Simulation summary

Q: What does DFT-HSE06 give for the Cd_Ga-Cd_Ga complex in GaN (charge -1, spin 1/2, about Cs symmetry, nucleus: Ga with 4 N at 1.92 to 1.96 Å, 4.59 Å from the atom with the most spin, mean of 2 alike) (remark: the isotropic part lacks core polarization)?
A: The smallest-magnitude principal value of the ⁶⁹Ga hyperfine tensor is -16.6 MHz, the middle principal value of A(⁶⁹Ga) by magnitude is -18.9 MHz and the ⁶⁹Ga principal hyperfine coupling constant (largest in magnitude) is -19.4 MHz.

Q: What does DFT-HSE06 give for the Ca_Ga-Ti_Ga complex in β-Ga₂O₃ in C2/m, #12 (charge +1, spin 1/2, on the Ga site with 6 O at a mean 2.00 Å and the Ga site with 6 O at a mean 2.00 Å, about C1 symmetry, nucleus: Ga with 4 O at 1.80 to 1.91 Å, 1.91 Å from the atom with the most spin) (remark: the isotropic part lacks core polarization)?
A: The smallest-magnitude principal value of the ⁶⁹Ga hyperfine tensor is -69.4 MHz, the middle principal value of A(⁶⁹Ga) by magnitude is -74.1 MHz and the ⁶⁹Ga principal hyperfine coupling constant (largest in magnitude) is -76.3 MHz.